Simulation summary

- Hf2Sn (I4/mmm): HSE (remark: doubtful: it includes the strain energy of another functional's geometry) E_f -0.36 eV/atom